Computed values

Ca₂NiCoSi₄O₁₂ in C2, 300 K by r²SCAN+U -> a-axis phonon thermal conductivity κ_ph 6.2 W/(m·K), κ_ph ∥ b 5.4 W/(m·K), lattice thermal conductivity along the c axis 10 W/(m·K)
B2 VRu, 600 K by r2SCAN (remark: metallic, and in good metals electrons carry most of the heat; the lattice part leaves out scattering by electrons, so may be too high) -> lattice thermal conductivity 7.5 W/(m·K), lattice thermal conductivity κ_l in the absence of isotopic disorder 7.6 W/(m·K), lattice thermal conductivity of a polycrystal with 100 nm grains 6.6 W/(m·K), phononic thermal diffusivity 2.5 mm²/s, C_V 3.03 MJ/(m³ K), anharmonic phonon linewidth as a percentage of phonon frequency (weighted by heat capacity) 2.5